{"compound": "amorphous oxide with a metal composition of In:Ga:Zn = 3:1:1", "system": "Ga atom (neighbours O at 1.86, 1.87, 1.88 and 1.89 Å; nearest metal Ga at 2.98 Å; 3.97 Å from the defect) at an O vacancy holding one H (charge 0; as H on metal; the missing O was bonded to 2 In, 1 Ga and 1 Zn; nearest metals In at 2.0 Å, In at 2.1 Å, In at 2.5 Å, Zn at 2.6 Å and Ga at 3.2 Å)", "method": "HSE06 on r2SCAN geometries", "remark": "a learned potential made the glass; this form is never the stable one in HSE06", "s-projected atomic spin population (PAW sphere) [electrons]": 0.003, "p contribution to the atom's net spin in its projector augmented-wave (PAW) sphere [electrons]": 0.004, "atomic d spin population ρd within the PAW radius [electrons]": 0.001}
{"compound": "O2 adsorbed on the Al/Co-terminated CoAl(110) surface", "method": "detailed balance with unit sticking on rev-vdW-DF2", "remark": "this method missed its lab check on binding energies; some starts fell apart, so it may be short-lived", "desorption rate constant at 200 °C, log10(k/s⁻¹)": -6.9, "desorption rate constant at 300 °C, log10(k/s⁻¹)": -2.9, "desorption rate constant at 400 °C, log10(k/s⁻¹)": 0.0}
{"compound": "Si(100)-(2×1) with the dangling bond of every dimer atom saturated by one Cl", "system": "Al atom (in CH3AlCl; bonded to C and Cl, and to Cl of the surface) of reacted AlMe2Cl (split into CH3AlCl2 (with Cl from the slab, with no bond to the surface) and CH3 (on Si)), at a coverage of 0.85/nm²", "method": "r2SCAN on r2SCAN+rVV10 geometries", "remark": "other products may be lower", "Al Bader charge (ground state) [e]": 2.31, "Bader atomic charge q(Al) in the core-hole final state, hole charge counted [e]": 2.36, "extra electrons in the adsorbate's Bader volumes with the core hole relative to the ground state (overestimate of charge transfer)": 0.36}
{"compound": "bare Rh(111) slab", "system": "Co atom (bonded to 5 C; one of 2 alike) of intact adsorbed dicobalt hexacarbonyl tert-butylacetylene, at a coverage of 1.01/nm²", "method": "PBEsol ΔSCF on r2SCAN+rVV10 geometries", "remark": "not checked against measurements; at best metastable, as a reacted form is lower; less sure for a transition metal in a compound", "core-level Co 2p3/2 binding-energy shift (relative to Co bonded to 5 C and Co in gaseous CCTBA, after adding the adsorbate-free surface's work function) [eV]": -2.03}
{"compound": "bixbyite In2O3", "space_group": "Ia-3", "system": "Au on In's site, in its lowest form at each charge", "method": "DFT-HSE06", "remark": "its two charges lie on unlike sites or axes; not checked against measurements", "trap level Et − Ev (2+/0) [eV]": 1.35, "pressure coefficient of the (+2/0) transition level relative to the valence band maximum [meV/GPa]": 15, "pressure coefficient of the (+2/0) transition level relative to the conduction band, as depth below the CBM [meV/GPa]": 22}
{"compound": "gas-phase ion-pair formation e⁻ + GaMe2(vinyl) → GaMe(vinyl)⁺ + CH3⁻ + e⁻", "method": "PBE0-D3(BJ)//ωB97X-D3(BJ)", "remark": "not checked against measurements", "thermodynamic threshold energy at 0 K [eV]": 9.19}
{"compound": "a-InGaZnO4 (low density, 4.75 g/cc)", "system": "Ga atom (bonded to 4 O; 3.39 Å from the defect) at an O vacancy (charge +2; the missing O was bonded to 2 In and 1 Ga; nearest metals In at 1.9 Å, In at 2.5 Å, Ga at 2.7 Å, Ga at 3.4 Å and In at 3.8 Å)", "method": "DFT-r2SCAN", "remark": "such values missed their lab check; a learned potential made the glass", "⁷¹Ga quadrupolar coupling constant C_Q [MHz]": -16.5, "electric field gradient asymmetry parameter": 0.47}
{"compound": "reaction Ru(chd)* → Ru(cyclo[CH2CHCHCHCHCH])* + H* on Ru(0001)", "system": "chd: 1,3-cyclohexadiene", "method": "rev-vdW-DF2", "remark": "the barrier may be too low, as DFT didn't follow the whole path", "d(C–H) at the transition state for the bond being cleaved [Å]": 1.50, "ν‡ (magnitude of the imaginary frequency, fixed slab) [cm-1]": 801, "net atomic Bader charges summed over the adsorbate in the transition state [e]": 0.21, "ZPVE correction to the forward barrier height [eV]": -0.14}
{"compound": "fluorinated wurtzite ZnO(10-10), with 11.9 F per nm²", "system": "C atom (in CHO2; bonded to H and 2 O) of reacted HCOOH (split into CHO2 (on Zn) and H (on O)), at a coverage of 0.75/nm²", "method": "HSE06 ΔSCF on r2SCAN+rVV10 geometries", "remark": "its lab check passed, but had no case like this; the surface is metastable, as it has a lower form; other products may be lower; less sure, as electrons probably drifted into a level that the hole pulls down", "C 1s BE (vs. E_vac of the adsorbate-free surface, one-point calibration to experiment) [eV]": 295.60}
{"compound": "ruthenium interstitial in amorphous Nb2O5", "system": "q = 0, cell-to-cell mean", "method": "DFT-r2SCAN", "remark": "not checked against measurements; a learned potential made the glass", "activation barrier for moving 10 Å from the ground-state site [eV]": 2.27}
{"compound": "N_O in amorphous In-Ga-Zn-O (In:Ga:Zn = 1:2:1)", "system": "at the oxygen site bound to gallium at 1.85 and 1.86 Å and to indium at 2.22 Å before defect formation", "method": "DD-PBE0", "remark": "a learned potential made the glass; not checked against measurements, and a related check on crystals missed; one site in one model; includes a lasting rearrangement of the glass", "trap depth Ec − Et (1+/1−) [eV]": 1.44, "trap level Et − Ev (1+/1−) [eV]": 2.40}
{"compound": "tetraboron carbide (B4C)", "space_group": "Cm, No. 8", "system": "Cl replacing C, Wyckoff 2a site, 4-fold coordinated by B, mean neighbour distance 1.56 Å", "method": "DD-RSH-CAM", "nearest-neighbor Cl-B distance (charge state +3) [Å]": 1.77, "Cl displacement from the ideal lattice site, charge state +3 [Å]": 0.10, "nearest-neighbor Cl-B distance (charge state +2) [Å]": 1.82, "Cl displacement from the ideal lattice site, charge state +2 [Å]": 0.23, "nearest-neighbor Cl-B distance (charge state +1) [Å]": 1.83, "Cl displacement from the ideal lattice site, charge state +1 [Å]": 0.24}